{"formula": "amorphous gallium zinc oxide with an atomic Ga:Zn ratio of 1:2", "case": "O atom (neighbours Ga at 1.87 Å (which has 4 O), Ga at 1.89 Å (4 O), Ga at 2.00 Å (4 O); 2.35 Å from the defect) at an O vacancy (charge +1; the missing O was bonded to 1 Ga and 2 Zn; nearest metals Ga at 1.7 Å, Zn at 1.9 Å, Zn at 2.3 Å, Ga at 3.0 Å and Ga at 3.5 Å)", "xc": "DFT (r2SCAN)", "remark": "a learned potential made the glass; this form is never the stable one in HSE06", "net s spin on the atom (in its PAW sphere) [electrons]": 0.009, "net p spin on the atom (in its PAW sphere) [electrons]": 0.079}
{"formula": "diamond cubic Si", "sg": "Fd-3m", "case": "interstitial Ca, charge +1, spin 1/2, about C3v symmetry, nucleus: Si with 4 Si at 2.34 to 2.50 Å and 1 Ca at 2.83 Å, 2.83 Å from the atom with the most spin, mean of 3 alike", "xc": "hybrid DFT (HSE06)", "remark": "probably depends on the cell's size; the isotropic part lacks core polarization", "principal ²⁹Si hyperfine value (smallest in size) [MHz]": 2.90, "principal ²⁹Si hyperfine value (middle in size) [MHz]": 3.02, "principal ²⁹Si hyperfine value (largest in size) [MHz]": -9.21}
{"formula": "hydroxylated monoclinic ZrO2(-111), with 4.5 bridging OH per nm²", "case": "MoOCl4 adsorbed, 1.33 nm² cell", "xc": "transition-state theory on r2SCAN+rVV10", "remark": "not checked against measurements; includes a rearrangement of the surface", "Arrhenius activation energy of molecular desorption (250 °C) [eV]": 2.34, "log10 of the prefactor of molecular desorption in s⁻¹ (250 °C)": 18.3, "log10 of the rate constant of molecular desorption in s⁻¹ (150 °C)": -9.5, "log10 of the rate constant of molecular desorption in s⁻¹ (250 °C)": -4.2, "log10 of the rate constant of molecular desorption in s⁻¹ (350 °C)": -0.6, "log10 of the rate constant of molecular desorption in s⁻¹ (450 °C)": 2.0}
{"formula": "hexagonal AlN", "sg": "No. 186", "case": "wurtzite-type, sheared along [2-1-10] on (0001) with the remaining stresses relaxed to zero", "xc": "DFT (r2SCAN)", "true shear stress (at 21% shear strain) [GPa]": 19.5, "true shear stress (at 24.5% shear strain) [GPa]": 20.4, "true shear stress (at 26.1% shear strain) [GPa]": 20.5, "true shear stress (at 28% shear strain) [GPa]": 20.4, "true shear stress (at 31.5% shear strain) [GPa]": 19.1}
{"formula": "amorphous SiO2 surface bearing 4.1 OH groups per nm²", "case": "(1-ethyl-1,4-cyclohexadiene)(ethylbenzene)ruthenium adsorbed on a full inhibitor layer of (dimethylamino)trimethylsilane (bound by SiMe3(NMe2) + H* → SiC3H9* + C2H7N; 2.8 per nm²), less one molecule per cell,, 1.45 nm² surface unit cell", "xc": "optB88-vdW//r2SCAN+rVV10", "remark": "not checked against measurements; one patch of a glass that a learned potential made; the slab has a lower form", "molecular adsorption energy (negative if bound) [eV]": -1.15}
{"formula": "monoclinic ZrO2, space group P21/c, doped with gadolinium (6.25% of cation sites) and containing 1.56% compensating oxygen vacancies", "case": "epitaxially strained to the (001) plane of the polar phase at +3% biaxial strain, in its own lowest-energy orientation, single Zr30Gd2O63 SQS", "xc": "HSE06 on r2SCAN+rVV10 geometries", "remark": "not checked against measurements; 4f levels left out", "computed band gap (counting any defect levels) [eV]": 5.19}
{"formula": "Ca-Hf co-doped wurtzite Al0.75Sc0.25N with 4.17% Ca and 4.17% Hf on the cation sites", "case": "cell and ions relaxed to zero stress, single Al32Sc12Hf2Ca2N48 SQS cell", "xc": "r2SCAN+rVV10", "effective coordination number of Al": 4.0, "mean bond length of Al [Å]": 1.907, "effective coordination number of Hf": 4.1, "mean bond length of Hf [Å]": 2.045, "effective coordination number of Sc": 4.0, "mean bond length of Sc [Å]": 2.082}
{"formula": "cubic AlRh", "sg": "No. 221", "case": "freestanding 0.45-nm-thick (100)-oriented thin film, thickness 3 atomic layers, two Al-terminated surfaces, T = 300 K, I ∥ [011]", "xc": "DFT (r2SCAN)", "remark": "not checked against measurements; the relaxation wasn't fully converged; magnetic here, unlike the bulk, perhaps spuriously; functionals differ widely on its moments", "ballistic conductance per width [G₀/nm]": 5.29, "ballistic conductance per cross-sectional area [×10¹⁵ S/m²]": 0.918, "ratio to the bulk's ballistic conductance per area": 2.23, "ratio to the bulk's conductivity (at the same constant relaxation time)": 1.91, "share of the ballistic conductance in the majority spin channel [%]": 73}
{"formula": "a-InGaZnO (In:Ga:Zn = 1:3:2)", "case": "O atom (bonded to 4 Zn; 2.37 Å from the defect) at an O vacancy holding one H (charge -1; as H on metal; the missing O was bonded to 1 In, 1 Ga and 2 Zn; nearest metals Zn at 1.4 Å, Ga at 1.6 Å, Zn at 2.3 Å, In at 2.4 Å and Ga at 3.4 Å)", "xc": "DFT (r2SCAN)", "remark": "such values missed their lab check; a learned potential made the glass; it may ionize in a larger cell; metals trap two of the electrons, and in HSE06 such forms are almost never as stable as charge +1; the sign means little, as η is near 1", "quadrupole coupling C_Q of ¹⁷O [MHz]": 2.89, "field-gradient asymmetry η": 0.99}
{"formula": "a shorted capacitor of polar (Pca21) HfO2 (001) between TaN(001) electrodes", "case": "8 cation planes thick, rock-salt TaN strained to fit the film, abrupt single-domain model, polarization counted from cubic fluorite", "xc": "r2SCAN+rVV10", "remark": "not checked against measurements; the electrode is strained by up to 6.4%; an electrode reconstructed", "out-of-plane electric field in the film (negative if it opposes the polarization) [MV/cm]": -4.2}
{"formula": "Br⁻ formation from gas-phase MoBr by electron attachment with loss of atomic Mo", "xc": "PBE0-D3(BJ)//ωB97X-D3(BJ)", "remark": "not checked against measurements", "thermochemical threshold energy at 0 K [eV]": -0.06}
{"formula": "CH3CCC(CH3)O* → CH3C(O)CCCH2* + H* step on ruthenium/silicon-terminated CsCl-type RuSi(110)", "xc": "rev-vdW-DF2", "remark": "this method missed its lab check", "activation barrier from the adsorbed reactant [eV]": 0.73, "energy of the transition state relative to the gas-phase reactant [eV]": -1.86}
{"formula": "gaseous La(SH)3⁺", "case": "doublet, cation of: tris(sulfanyl)lanthanum", "xc": "ωB97X-D3(BJ)", "Hirshfeld charge on the La atom [e]": 1.08, "least positive Hirshfeld charge on one sulfanyl ligand [e]": -0.14, "most positive Hirshfeld charge on one sulfanyl ligand [e]": 0.03, "Hirshfeld spin population on the La atom": 0.01, "lowest Hirshfeld spin population on one sulfanyl ligand": 0.00, "highest Hirshfeld spin population on one sulfanyl ligand": 0.48}
{"formula": "perovskite SrTiO3 with 2 substitutional Ga_Ti and 1 V_O in 8 formula units", "case": "lowest arrangement found, stress-free, space group Pmm2, pseudocubic axes a ≤ b ≤ c, single domain at 0 K and fixed strain", "xc": "r2SCAN+rVV10 with PBEsol's Born charges and ε∞", "remark": "this method missed its lab check; a very soft mode makes the permittivity uncertain along one axis; functionals disagree over twofold along one direction; the cell is polar, so this may be a frozen ferroelectric's response; its symmetry isn't settled; omits the quantum motion that keeps real SrTiO3 non-polar", "mean static permittivity": 273, "static permittivity along a": 132, "lower bound on the static permittivity along b": 130, "static permittivity along c": 500}
{"formula": "Si32C16O48H32 supercell representing OSG (SiCOH) with one CH2 bridge per three oxygen bridges", "case": "one Cl2 molecule", "xc": "r2SCAN on r2SCAN+rVV10 geometries", "remark": "not checked against measurements; the glass is a bond-switching model; for the intact gas, which may also react with the glass", "solution energy at the lowest site (from the free gas, negative if bound, median over 5 cells) [eV]": -0.20}
{"formula": "alpha-Al2O3", "sg": "No. 167", "case": "(N(O)–V(O)) defect complex, charge 0, spin 1/2, about C1 symmetry, nucleus: N with 4 Al at 1.83 to 1.88 Å, part of the defect, 4.12 Å from the atom with the most spin", "xc": "DD-PBE0 on HSE06 geometries", "isotropic ¹⁴N hyperfine coupling a [MHz]": 12.8, "axial ¹⁴N hyperfine coupling b (A∥ = a + 2b) [MHz]": 3.17, "quadrupole coupling eQVzz/h of ¹⁴N [MHz]": 1.26, "net spin on the atom (in its Voronoi cell) [electrons]": 0.063}